Simulation summary

Task: estimate the DFT (r2SCAN) result for a (10-14)-oriented rhombohedral ordered Zr0.5Ti0.5N surface (R-3m).
Answer: electron work function 2.36 eV

Task: estimate the r2SCAN+rVV10 result for a (0001)-oriented rhombohedral Sc3LiS4 surface (R-3m).
Answer: electron work function 2.46 eV

Task: estimate the DFT (LDA) result for a (1 1 0)-oriented cubic NiTiSb surface (F-43m) (spin polarization neglected).
Answer: electron work function 4.60 eV

Task: estimate the DFT (r2SCAN) result for a (1 0 0)-oriented tetragonal SnAu2Pa surface (I4/mmm).
Answer: electron work function 4.21 eV

Q: What does DFT (PBEsol) give for a (01-18)-oriented rhombohedral Re2TaTi surface (R-3m)?
A: The electron work function is 4.76 eV.

Task: estimate the DFT (r2SCAN) result for a (20-21)-oriented hexagonal In9Ni2K surface (P6/mmm) (spin polarization neglected).
Answer: electron work function 3.90 eV

Q: What does DFT (r2SCAN) give for the (010) surface of Au2Cd3 (Cmcm)?
A: The electron work function is 4.29 eV.

Q: What does DFT (r2SCAN) give for a (0 1 0)-oriented alpha-titanium monoxide surface (C2/m)?
A: The electron work function is 2.67 eV.
In the lab, TiO (phase not stated) shows a work function of 4.7 eV (photoemission spectroscopy).

Q: What does DFT (r2SCAN) give for a (3 2 0)-oriented tetragonal Si12C13P surface (I-4)?
A: The electron work function is 4.75 eV.

Q: What does DFT (r2SCAN) give for a (1 1 0)-oriented L12 InMg3 surface?
A: The electron work function is 3.76 eV.

Q: What does DFT (r2SCAN) give for the (111) surface of ScGaAl2 (P4/mmm)?
A: The electron work function is 4.35 eV.

Q: What does DFT (r2SCAN) give for the (1 0 1) surface of tetragonal FeAl (iron monoaluminide) (P4/mmm)?
A: The electron work function is 4.74 eV.

Q: What does DFT (r2SCAN) give for a (0 2 3)-oriented orthorhombic GaTi4N2 surface (Cmcm)?
A: The electron work function is 3.59 eV.

Task: estimate the DFT (r2SCAN) result for a (1 1 0)-oriented α-thorium disilicide surface.
Answer: electron work function 3.72 eV

Task: estimate the DFT (r2SCAN) result for the (0 1 1) surface of orthorhombic VSi2 (vanadium disilicide) (Ccce).
Answer: electron work function 4.45 eV
When VSi2 (P6222) is measured, the work function is 3.2 eV (298 K).

Task: estimate the DFT (r2SCAN) result for a (1 1 0)-oriented tetragonal Au5CuZr3 surface (I4mm).
Answer: electron work function 4.35 eV